Compound & Space group & System & Theory & Remark & Defect formation energy [eV] \\
\hline
ordered Ga$_{0.75}$Al$_{0.25}$Sb & C222$_{1}$ & Ga$_{Sb}$[0] defect (next to 2 Al and 2 Ga), 32-atom cell, μ$_{i}$ = μ$_{i}$(pure element) & SCAN+rVV10 & doubtful: it includes the strain energy of another functional's geometry & 1.57 \\
Ta$_{2}$MoN$_{3}$ & P-62m & V$_{N}$[0] defect, 36-atom cell, μ$_{i}$ = μ$_{i}$(pure element) & SCAN+rVV10 & doubtful: it includes the strain energy of another functional's geometry & 2.45 \\
Au$_{2}$Ag & I4$_{1}$/amd & Ag$_{i}$[0] defect, 24-atom supercell, Ag-rich conditions & PET-OMAD-S (machine-learned potential) & - & 4.53 \\
Ta$_{3}$NbC$_{2}$N$_{2}$ & P3m1 & V$_{N}$[0] defect (next to 1 Nb and 3 Ta), 32-atom cell, μ$_{i}$ = μ$_{i}$(pure element) & DFT (r2SCAN) & - & 2.09 \\
BaPd2Al9 & P6/mmm & neutral Pd vacancy, 24-atom cell, from the pure elements & TM & doubtful: it includes the strain energy of another functional's geometry & 1.88 \\
TiFeSi & P-62m & Si$_{Ti}$[0] defect, 27-atom cell, μ$_{i}$ = μ$_{i}$(pure element) & PET-OMat-S (machine-learned potential) & - & 2.43 \\
Cd$_{2}$ZnSSe$_{2}$ & P3m1 & V$_{Cd}$[0] defect (site 2 of 4), 36-atom cell, μ$_{i}$ = μ$_{i}$(pure element) & DFT (PBEsol) & - & 3.78 \\
Hf$_{3}$Rh$_{2}$Al$_{3}$ & P-62m & Rh$_{Hf}$[0] defect, 24-atom cell, μ$_{i}$ = μ$_{i}$(pure element) & r2SCAN+D3(BJ)+SOC & doubtful: it includes the strain energy of another functional's geometry & 0.92 \\